YN2 (Fm-3m) was studied in DFT-LDA, where its ΔEf equals 0.01 eV per atom.
Within WC, ScInGaAlO6 (R3) (remark: doubtful: it includes the strain energy of another functional's geometry) is found to have a ΔEf of -2.47 eV per atom.
Mg₃Al₂P₄ (C2/c) was studied in r2SCAN+rVV10 (remark: doubtful: it includes the strain energy of another functional's geometry), where its ΔEf equals -0.70 eV per atom.
NaICl2 (P63/mmc) was studied in MACE-MPA-0 (machine-learned potential), where its ΔEf equals -1.14 eV per atom.
EuCo₄As₃ (P4/mmm) was studied in HSE06 hybrid DFT (remark: doubtful: it includes the strain energy of another functional's geometry), where its ΔEf equals -0.19 eV per atom.
Within HSE06+D3(BJ), Sn5SSe5Te4 (P3m1) (remark: doubtful: it includes the strain energy of another functional's geometry) is found to have a ΔEf of -0.29 eV per atom.
TaSe2 (P42/mnm) was studied in DFT (PBEsol), where its ΔEf equals -0.60 eV per atom.
HfTaNbN₃ (P3m1) was studied in r2SCAN meta-GGA, where its ΔEf equals -1.39 eV per atom.
C₅₀H₅₆F₄N₄O₂ (P1̄) was studied in DFT-LDA (remark: doubtful: it includes the strain energy of another functional's geometry), where its ΔEf equals -0.17 eV per atom.
Sc2Au2Cd3 (C2/m) was studied in DFT (PBEsol) (remark: doubtful: it relaxed to a cell whose proportions differ from the given one's by over 8%), where its ΔEf equals -0.49 eV per atom.
Within PET-OMAD-S (machine-learned potential), Mg₂Pb₅S₅Se₂ (R3m) is found to have a ΔEf of -0.75 eV per atom.
Sn₃Ge₁₂Si (R3m) was studied in HSE06 hybrid DFT, where its ΔEf equals 0.06 eV per atom.
Within PET-OMat-S (machine-learned potential), VTi₃S₄Te₄ (P3m1) (remark: doubtful: it includes the strain energy of another functional's geometry) is found to have a ΔEf of -0.90 eV per atom.
Al₆NP₄As (P3m1) was studied in HSE06 hybrid DFT, where its ΔEf equals -0.64 eV per atom.
Within HSE06 hybrid DFT, Rb₂CaSe₂O₈ (R3̄m) is found to have a ΔEf of -1.57 eV per atom.
Within r2SCAN meta-GGA, Ga₂Al₂B₃Sb₇ (R3m) is found to have a ΔEf of 0.17 eV per atom.
Within HSE06 hybrid DFT, Cu₄Si₂SeSTe₄ (Cm) is found to have a ΔEf of -0.22 eV per atom.
Within HSE06 hybrid DFT, Mg₃PdGa₂Al₃ (P6̄2m) is found to have a ΔEf of -0.36 eV per atom.
Within r2SCAN meta-GGA, ZnPbHg₄S₂Se₄ (Cm) is found to have a ΔEf of -0.35 eV per atom.
Within rev-vdW-DF2, WHfTe₄ (Cm) (remark: doubtful: it includes the strain energy of another functional's geometry) is found to have a ΔEf of -0.30 eV per atom.
Pb₃SnSe₄ (I4̄2m) was studied in r2SCAN meta-GGA, where its ΔEf equals -0.39 eV per atom.
Within r2SCAN meta-GGA, W₂MoSiC₄ (P3m1) (P3m1 ordering, 10% unlike pairs) is found to have a ΔEf of 0.29 eV per atom.
TiCuNi₃Al (Amm2) was studied in r2SCAN meta-GGA, where its ΔEf equals -0.38 eV per atom.
Within r2SCAN meta-GGA, MoCo₄Al₅ (P4/mmm) is found to have a ΔEf of -0.44 eV per atom.
Within HSE06 hybrid DFT, VMo₂Si₃C₆ (P3m1) (remark: doubtful: it includes the strain energy of another functional's geometry) is found to have a ΔEf of 0.19 eV per atom.
Within DFT-LDA, Ca₅Tl₄Sn (P4/mmm) (remark: doubtful: it includes the strain energy of another functional's geometry) is found to have a ΔEf of -0.58 eV per atom.
Within DFT (PBEsol), Bi₂ScS₄Cl (C2/m) is found to have a ΔEf of -1.02 eV per atom.
monoclinic CoGe was studied in MS-PBEl (remark: doubtful: it includes the strain energy of another functional's geometry), where its ΔEf equals -0.25 eV per atom.
Ta2TiO6 (Cm) was studied in DFT-LDA (remark: doubtful: it includes the strain energy of another functional's geometry), where its ΔEf equals -3.33 eV per atom.
Within DFT (PBEsol), La₂BiAsO₄Te₂ (Amm2) is found to have a ΔEf of -1.89 eV per atom.
CoPt4Cu3 (I4/mmm) was studied in DFT (PBEsol), where its ΔEf equals -0.09 eV per atom.
Nb₁₀W (C2/m) was studied in MACE-MPA-0 (machine-learned potential), where its ΔEf equals -0.01 eV per atom.